{"formula": "m-hafnium(IV) oxide", "case": "H-O pair (H_i–O_i), charge 0, spin 1/2, about C1 symmetry, nucleus: O with 1 H at 0.97 Å and 3 Hf at 2.26 to 2.38 Å, part of the defect, 2.02 Å from the atom with the most spin", "xc": "DD-PBE0 on HSE06 geometries", "remark": "this charge is never the stable one", "Fermi contact hyperfine coupling a_iso of ¹⁷O [MHz]": -75.0, "¹⁷O anisotropic HFCC A_aniso (A∥ = A_iso + 2A_aniso) [MHz]": -44.4, "¹⁷O NQCC [MHz]": 4.53, "spin-up minus spin-down electron count in the atom's Voronoi cell [electrons]": 0.246}
{"formula": "alpha-quartz silicon(IV) oxide", "sg": "No. 154", "case": "Sn-vacancy pair (Sn_Si–V_O), charge +1, spin 1/2, about C1 symmetry, nucleus: O with 1 Si at 1.60 Å and 1 Sn at 1.93 Å, 1.93 Å from the atom with the most spin", "xc": "HSE", "remark": "this charge is never the stable one", "Fermi contact hyperfine coupling a_iso of ¹⁷O [MHz]": -63.8, "¹⁷O anisotropic HFCC A_aniso (A∥ = A_iso + 2A_aniso) [MHz]": -11.6, "¹⁷O NQCC [MHz]": -5.84, "asymmetry of the EFG tensor": 0.34, "spin-up minus spin-down electron count in the atom's Voronoi cell [electrons]": 0.069, "PAW-sphere s spin population of the atom [electrons]": 0.008}
{"formula": "InGaZnO4 (indium gallium zinc oxide)", "sg": "No. 10", "case": "Ga self-interstitial (Ga_i), Ga and Zn ordered in rows, charge +2, spin 1/2, about Cs symmetry, nucleus: O with 1 Ga at 1.91 Å, 1 Zn at 2.08 Å and 2 In at 2.22 Å, 2.96 Å from the atom with the most spin, mean of 2 alike", "xc": "PBEsol on HSE06 geometries", "remark": "this charge is never the stable one", "Fermi contact hyperfine coupling a_iso of ¹⁷O [MHz]": -70.0, "¹⁷O anisotropic HFCC A_aniso (A∥ = A_iso + 2A_aniso) [MHz]": -8.92, "¹⁷O NQCC [MHz]": -2.68, "spin-up minus spin-down electron count in the atom's Voronoi cell [electrons]": 0.066}
{"formula": "monoclinic zirconium(IV) oxide", "case": "La on the Zr site (La_Zr), charge +2, spin 3/2, about C1 symmetry, nucleus: O with 3 Zr at 2.14 to 2.20 Å, 1 La at 2.38 Å and 1 O at 2.39 Å, 2.39 Å from the atom with the most spin", "xc": "HSE", "remark": "a lower, rearranged state exists", "Fermi contact hyperfine coupling a_iso of ¹⁷O [MHz]": -2.38, "¹⁷O anisotropic HFCC A_aniso (A∥ = A_iso + 2A_aniso) [MHz]": -3.44, "spin-up minus spin-down electron count in the atom's Voronoi cell [electrons]": 0.056, "PAW-sphere s spin population of the atom [electrons]": 0.001, "site-projected net spin of p character (PAW sphere) [electrons]": 0.052}
{"formula": "bixbyite diindium trioxide", "sg": "No. 206", "case": "O self-interstitial (O_i), charge -1, spin 1/2, about C1 symmetry, nucleus: O with 4 In at 2.15 to 2.43 Å and 1 O at 2.23 Å, part of the defect and with the most spin", "xc": "PBEsol on HSE06 geometries", "remark": "this charge is never the stable one", "Fermi contact hyperfine coupling a_iso of ¹⁷O [MHz]": -26.9, "¹⁷O anisotropic HFCC A_aniso (A∥ = A_iso + 2A_aniso) [MHz]": -83.7, "¹⁷O NQCC [MHz]": -9.59, "spin-up minus spin-down electron count in the atom's Voronoi cell [electrons]": 0.543}
{"formula": "α-Al2O3", "sg": "R-3c", "case": "N on O's site next to interstitial H, charge -1, spin 1/2, about C1 symmetry, nucleus: O with 4 Al at 1.85 to 1.94 Å and 1 H at 2.03 Å, 2.03 Å from the atom with the most spin", "xc": "r2SCAN on HSE06 geometries", "remark": "this charge is never the stable one; in a test radical the isotropic part was over 25% off the all-electron value", "Fermi contact hyperfine coupling a_iso of ¹⁷O [MHz]": -43.6, "¹⁷O anisotropic HFCC A_aniso (A∥ = A_iso + 2A_aniso) [MHz]": -9.55}
{"formula": "HfZrO4", "sg": "Pc", "case": "Al on Hf's site, polar orthorhombic phase, Hf and Zr in alternate (001) planes, charge 0, spin 1/2, about C1 symmetry, nucleus: O with 1 Al at 1.97 Å, 1 Hf at 2.04 Å and 1 Zr at 2.17 Å, 2.46 Å from the atom with the most spin", "xc": "r2SCAN on HSE06 geometries", "remark": "a lower, rearranged state exists; in a test radical the isotropic part was over 25% off the all-electron value", "Fermi contact hyperfine coupling a_iso of ¹⁷O [MHz]": -28.0, "¹⁷O anisotropic HFCC A_aniso (A∥ = A_iso + 2A_aniso) [MHz]": -23.0}